formula  case  method  remark  intensity-weighted mean harmonic frequency [cm-1]
hydroxylated alpha-Al₂O₃ (0001) carrying 15.3 × 10¹⁴ bridging OH/cm²  band of the O-H stretch of weakly hydrogen-bonded OH bonded to two Al (the 2nd highest in wavenumber of 3 such; 2 modes per cell) at the reacting site after the step Ru(dmbd)(CO)3 → Ru(dmbd)(CO)2* + CO (dmbd = 2,3-dimethylbutadiene), 1.4 nm² per periodic cell  GGA-PBEsol  such values missed their lab check in r2SCAN+rVV10; the product may have lower forms  3661